Calculated properties

formula  symmetry  case  theory  remark  result
Mg2ZnO3  P-3m1  -1.2% uniaxial strain along [0001]  PBE0  -  calculated electronic band gap 5.5 eV
Sn2SSe  -  two-dimensional (2D) nanosheet, uniaxially strained by +2.4% along a shortest lattice vector, transverse dimensions unchanged  rev-vdW-DF2  doubtful  CBM depth below vacuum 3.6 eV